Calculated properties

DFT-r2SCAN run on CaSc2MoO6 in R3, N substituting for O (4-fold site), 1 in 24 (remark: doubtful: the cells may differ in a second way, such as a distortion that only some of them made, so their differences needn't come from the stated change) finished: change in volume per atom = 0.586 %
DFT-r2SCAN run on MgTiF6 in R-3, Bi incorporated on the Mg sublattice (BiMg), 1 in 4 (remark: doubtful: the cell may not be fully relaxed) finished: change in volume per atom = -3.981 %
DFT-r2SCAN run on delta-Cr, substitutional Mg (MgCr) (12-fold site), 12.5% Mg (remark: doubtful) finished: change in volume per atom = 6.298 %
DFT-r2SCAN run on pyrite-type PdN2, F incorporated on the N sublattice (FN), 1 in 32 (remark: doubtful: the k-mesh, or the interpolation on it, may be too coarse) finished: change in volume per atom = 0.586 %